Simulation summary

We ran DFT-r2SCAN on Co2Ti2SiGe (P-6m2) and found that its density of states within about 0.2 eV of the Fermi level is 0.674 states/eV per atom, its spin polarisation near the Fermi level is 0.95 % and its largest spin moment on one atom is 1.892 μB. We ran DFT-r2SCAN on ZrW3TiC5 (R3m) (+2.4% equibiaxial strain in (0001)) and found that its density of states within about 0.2 eV of the Fermi level is 0.377 states/eV per atom. We ran DFT-r2SCAN on Mn2Fe3CoNi4 (P4mm) and found that its density of states within about 0.2 eV of the Fermi level is 0.614 states/eV per atom, its spin polarisation near the Fermi level is -46.31 % and its largest spin moment on one atom is 3.548 μB. We ran DFT-PBEsol on MnVC2 (P-6m2) (-3% uniaxial strain along [0001], other dimensions held) and found that its density of states within about 0.2 eV of the Fermi level is 0.419 states/eV per atom, its mean Fermi velocity is 2.409 10⁵ m/s, its energy relative to the unstrained cell is 19.82 meV/atom and its uniaxial stress, positive in tension is -26.06 GPa.